compound, space group, theory, result
B2 LiHg, -, r2SCAN, plasma frequency 8.41 eV; rms Fermi velocity 12.9 ×10⁵ m/s; resistivity times mean free path 9.13 ×10⁻¹⁶ Ω m²
cubic Hf4Ir7Ga6, Im-3m, r2SCAN, mean Bader charge (Hf) 1.89 e; mean Bader charge (Ir) -1.24 e; mean Bader charge (Ga) 0.19 e